DFT results

When CuRh2P2I2 [F-43m] is calculated with MACE-MPA-0 (machine-learned potential), the E_f is -0.26 eV/atom.
We ran DFT (r2SCAN) on spinel manganese gallate (remark: doubtful: it includes the strain energy of another functional's geometry) and found that its E_f is -2.10 eV/atom.
When Fe1 Hg1 Mn1 O4 [Pc] is calculated with PBE+U, the E_f is -1.43 eV/atom.
We ran r2SCAN+D3(BJ) on GeSSe [P2/m] and found that its E_f is -0.26 eV/atom.
When C2 N3 Ti5 [R-3m] is calculated with DFT-PBE, the E_f is -1.43 eV/atom.
We ran DFT (r2SCAN) on O4 Si1 W1 [Pnc2] and found that its E_f is -2.22 eV/atom.
We ran r2SCAN+rVV10 on Ge1 O6 Sr2 V1 [P-3m1] (remark: doubtful: it includes the strain energy of another functional's geometry) and found that its E_f is -2.62 eV/atom.
When VMoS2Se2 [P3m1] is calculated with PBE+D3(BJ), the E_f is -0.84 eV/atom.
When CdNi2Nb2O9 [Cmc21] is calculated with PBE+U, the E_f is -1.98 eV/atom.
When In2GeSiO7 [Cm] is calculated with SevenNet-l3i5 (machine-learned potential), the E_f is -1.94 eV/atom.
We ran PW91 on C1 N5 Nb2 Zr4 [P-3m1] (remark: doubtful: it includes the strain energy of another functional's geometry) and found that its E_f is -1.56 eV/atom.
When As4 Ga3 In2 Sb1 [R3m] is calculated with SCAN (remark: doubtful: it includes the strain energy of another functional's geometry), the E_f is -0.25 eV/atom.